Formula, Symmetry, System, Method, Contribution of {001} to the surface area of the equilibrium crystal shape (ECS) [%]
La4Pd3Cu, Pmm2, face: (0 0 1), DFT (r2SCAN), 27
CdZnSe2, "P-4m2, #115", -, r2SCAN+rVV10, 1.7
Ba2CuO2Cl2, "I4/mmm, #139", -, r2SCAN+rVV10, 53
kesterite Ag2ZnGeS4, -, -, r2SCAN+rVV10, 0.0
CeOsPN, "P4/nmm, #129", -, DFT (r2SCAN), 12.1
Sc4ZrN4, "I4/m, #87", -, DFT (r2SCAN), 32.5
PbTe2, "I4/mcm, #140", face: (0 0 1), DFT (r2SCAN), 0.0
Tb5BS4, "I4/m, #87", -, r2SCAN+rVV10, 35